Simulation summary

formula, symmetry, theory, Poisson's ratio (Hill average), longitudinal speed of sound in a polycrystal [km/s], transverse speed of sound in a polycrystal [km/s], elastic Debye temperature [K]
cubic hafnium tantalum nitride Hf₃TaN, "Pm3̄m, cubic", DFT-PBEsol, 0.258, 4.767, 2.720, 349.8